DFT results

## reaction Mo(CH2CHCH2)Cp(CO)2* → Mo(cyclo[CCHCHCHCH])(CH2CHCH2)(CO)2* + H* on Mo(110) precovered with 4.6 H per nm², surface cell area 1.75 nm²
optB88-vdW//rev-vdW-DF2 results
remark: the same calculation in rev-vdW-DF2 missed its lab check on clean surfaces' barriers; a bond is so stretched that an adsorbate may be little more than its pieces; an adsorbed state may be short-lived; the barrier may be far too high, as the path may not begin at the reactant's lowest pose
barrier height from the adsorbed reactant to the transition state: 1.16 eV